Computed values

Pd6Si2Ge (P-6) / GGA-PBE (remark: doubtful: it includes the strain energy of another functional's geometry) / mixing energy relative to Pd2Si and Pd2Ge in the P-62m structure -15.04 meV atom⁻¹